Simulation summary

Formula, System, Functional, Remark, Result
Rh(111) (clean surface), "C atom (bonded to H and 2 C, and to Rh of the surface; C-C 1.44 to 1.46 Å, C-surface Rh 2.20 Å) of intact adsorbed Ru(EtCp)2, at a coverage of 1.01/nm²", RPBE ΔSCF on r2SCAN+rVV10 geometries, "its lab check passed, but had no case like this; partly dissociated, with a bond stretched by over 18%", "C 1s BE (vs. EF, one-point calibration to experiment) 284.03 eV"
a-SiO2 (4.1 OH/nm²), "C atom (in a molecule with no bond to the surface; bonded to H and 2 O) of intact adsorbed HCOOH, at a coverage of 0.69/nm²", r2SCAN ΔSCF on r2SCAN+rVV10 geometries, "its lab check passed, but had no case like this; one small patch, and a learned potential made the glass; the surface is metastable, as it has a lower form; less sure, as electrons probably drifted into a level that the hole pulls down", "EB(C 1s) (adsorbate-free surface E_vac = 0, calibrated to one experimental line) 295.55 eV"
"Mo(110), with half a layer of O in threefold hollows (2×1)", "C atom (in C3H3N2; bonded to 2 N, and to 2 Mo of the surface) of reacted imidazole (split into C3H3N2 (on Mo) and H (on Mo)), coverage 0.89 per nm²", PBEsol ΔSCF on r2SCAN+rVV10 geometries, "its lab check passed, but had no case like this; other products may be lower", "C 1s BE (vs. EF, one-point calibration to experiment) 285.32 eV"
β-Si3N4(0001) with 6.0 NH2 and 6.0 NH per nm², "C atom (bonded to 3 H and C; one of 2 alike) of intact adsorbed AlMe2(OiPr), coverage 0.67 per nm²", r2SCAN ΔSCF on r2SCAN+rVV10 geometries, "its lab check passed, but had no case like this", "EB(C 1s) (adsorbate-free surface E_vac = 0, calibrated to one experimental line) 288.47 eV"
gaseous tetramethoxygermane (Ge(OMe)4), "C atom (bonded to 3 H and O; one of 4 alike), isolated molecular species", PBEsol ΔSCF on r2SCAN+rVV10 geometries, -, C 1s core-electron binding energy (CEBE) relative to vacuum after calibration to a single measured line 292.12 eV; shift in C 1s core ionisation energy relative to carbon attached to 4 H in CH4 gas 1.28 eV
gaseous tris(dimethylamino)silane (SiH(NMe2)3), "C atom (bonded to 3 H and N; one of 6 alike), isolated molecular species", HSE06 ΔSCF on r2SCAN+rVV10 geometries, -, C 1s core-electron binding energy (CEBE) relative to vacuum after calibration to a single measured line 291.12 eV; shift in C 1s core ionisation energy relative to carbon attached to 4 H in CH4 gas 0.28 eV
clean surface of InGaZnO4 in the amorphous phase, "C atom (bonded to 3 H and C; one of 2 alike) of intact adsorbed Ru(EtCp)2, at a coverage of 0.86/nm²", PBEsol ΔSCF on r2SCAN+rVV10 geometries, "its lab check passed, but had no case like this; one small patch, and a learned potential made the glass; a bond of the surface opens", "EB(C 1s) (adsorbate-free surface E_vac = 0, calibrated to one experimental line) 290.92 eV"
clean NiSi(010) slab (Miller indices referred to the Pnma cell with b shortest), "C atom (in C3NiO3; bonded to O and Ni; one of 2 alike) of reacted Ni(CO)4 (split into C3NiO3 (on Ni and Si) and CO (on Ni)), at a coverage of 0.89/nm²", PBEsol ΔSCF on r2SCAN+rVV10 geometries, "its lab check passed, but had no case like this; the thin slab distorts; the surface is metastable, as it has a lower form; other products may be lower", "C 1s BE (vs. EF, one-point calibration to experiment) 286.27 eV"